Simulation summary

When the band of the Si-O stretch of OH bonded to Hf and Si (one mode per cell) at the reacting site after the step O-H* + O-Hf(OMe)3* → (O)2Hf(OMe)2* + MeOH (earlier: Hf(OMe)4 monomer binds at O-H and loses OMe as MeOH) on amorphous SiO2 with 4.1 OH per nm² (1.5 nm² cell) is calculated with r2SCAN+rVV10 (remark: such values missed their lab check in r2SCAN+rVV10; one small patch, and a learned potential made the glass; the product may have lower forms), the wave number (harmonic) is 829 1/cm and the ν̃_harm with H replaced by ²H is 814 1/cm.